hybrid DFT (HSE06) gives a (010)-oriented In2AlAs2Sb surface (Imm2) (8.6 Å film) (remark: doubtful: the k-points may have missed a band edge, or a crossing of bands) a calculated band gap of 1.37 eV.

DFT (PBEsol) gives a (11-20)-oriented FeCoNi surface (P3m1) (6.1 Å film) a calculated band gap of 0.00 eV.